First-principles data

We ran rev-vdW-DF2//PBE0-D3(BJ) on the gas-phase reaction AlH2F → AlH + HF (remark: the same calculation in ωB97M-V missed its lab check on main-group barriers) and found that its activation enthalpy at 298 K (one step) is 295.5 kJ/mol.
We ran rev-vdW-DF2//PBE0-D3(BJ) on the gas-phase reaction Al(N(CH3)2)(CH3)2 → AlH(CH3)2 + CH3NCH2 (remark: the same calculation in ωB97M-V missed its lab check on main-group barriers; the saddle lies below the separated products) and found that its activation enthalpy at 298 K (one step) is 141.1 kJ/mol.
We ran r²SCAN-D4//PBE0-D3(BJ) on the gas-phase reaction W(NtBu)2(NMe2)2 + H2 → W(NtBu)2H(NMe2) + HNMe2 (remark: not checked against measurements) and found that its activation enthalpy at 298 K (one step, from separated reactants) is 121.2 kJ/mol.
We ran CCSD(T)//PBE0-D3(BJ) on the gas-phase reaction ZrCl3(OiPr) → ZrHCl3 + Me2CO (remark: not checked against measurements; the saddle lies below the separated products; a structure keeps a stray imaginary mode) and found that its activation enthalpy at 298 K (one step) is 193.7 kJ/mol.
When the gas-phase reaction MoOCl4 + SiH(OSiH3)3 → MoO(Si(OSiH3)3)Cl3 + HCl (second reactant: a molecular model of a hydride; surface modeled: silica) is calculated with PW6B95-D3(BJ)//ωB97X-D3(BJ) (ωB97X-V for some structures) (remark: not checked against measurements), the activation enthalpy at 298 K (from separated reactants, singlet path) is 94.5 kJ/mol.
When the gas-phase reaction Si(NEt2)(OMe)3 → SiH(OMe)3 + EtN=CHMe is calculated with PBE0-D3(BJ) (remark: not checked against measurements), the activation enthalpy at 298 K (one step) is 294.6 kJ/mol and the activation entropy at 298 K and 1 bar (one step) is -25 J/(mol K).
We ran PBE0-D3(BJ) on the gas-phase reaction GaH2(OtBu) → GaH + tBuOH (remark: not checked against measurements) and found that its activation enthalpy at 298 K (one step) is 219.7 kJ/mol and its activation entropy at 298 K and 1 bar (one step) is 11 J/(mol K).
We ran CCSD(T)//ωB97X-D3(BJ) on the vapor-phase conversion of SiCl₄ and AlI₃ into SiCl₃I and AlClI₂ by exchange of ligands (remark: not checked against measurements; its basis overbinds saddles with such heavy atoms, so the barrier is probably too low) and found that its activation enthalpy at 298 K (from separated reactants, singlet path) is 78.6 kJ/mol.
We ran r²SCAN-D4//ωB97X-D3(BJ) on the gas-phase reaction Si(CH3)3(N(CH3)2) + C6H5OH → Si(CH3)3(OC6H5) + HN(CH3)2 (second reactant: a molecular model of a phenolic hydroxyl; surface modeled: an oxidised carbon mask, or a resist) (remark: not checked against measurements; part of the path wasn't followed, so the barrier may be higher) and found that its activation enthalpy at 298 K (from separated reactants, singlet path) is 40.3 kJ/mol.
When the gas-phase reaction SiH2Br2 + HF → SiH2FBr + HBr is calculated with ωB97M-V//PBE0-D3(BJ) (remark: not checked against measurements; the barrier from the reactants' complex may be much higher), the activation enthalpy at 298 K (one step, from separated reactants) is 94.7 kJ/mol, the Gibbs energy of activation at 298 K and 1 bar (one step, from separated reactants) is 135 kJ/mol, the Gibbs energy of activation at 500 K and 1 bar (one step, from separated reactants) is 163 kJ/mol and the Gibbs energy of activation at 700 K and 1 bar (one step, from separated reactants) is 191 kJ/mol.
When the gas-phase reaction V(OtBu)4 + H2O → V(OH)(OtBu)3 + tBuOH is calculated with PBE0-D3(BJ) (remark: not checked against measurements; the barrier from the reactants' complex may be much higher), the activation enthalpy at 298 K (one step, from separated reactants) is 40.6 kJ/mol and the activation entropy at 298 K and 1 bar (one step, from separated reactants) is -170 J/(mol K).
We ran ωB97M-V//PBE0-D3(BJ) on the gas-phase reaction Bi(OMe)3 + H2O → Bi(OH)(OMe)2 + MeOH (remark: not checked against measurements; the barrier from the reactants' complex may be much higher) and found that its activation enthalpy at 298 K (one step, from separated reactants) is 17.2 kJ/mol, its Gibbs energy of activation at 298 K and 1 bar (one step, from separated reactants) is 60 kJ/mol, its Gibbs energy of activation at 500 K and 1 bar (one step, from separated reactants) is 92 kJ/mol and its Gibbs energy of activation at 700 K and 1 bar (one step, from separated reactants) is 124 kJ/mol.